First-principles data

gaseous V(SH), name: (sulfanyl)vanadium by ωB97M-V//ωB97X-D3(BJ) => V 4s contribution to the orbital from which the electron is removed in vertical ionisation 50 %, V 3d contribution to the orbital from which the electron is removed in vertical ionisation 47 %, r_rms of the orbital vacated on vertical ionisation 1.6 Å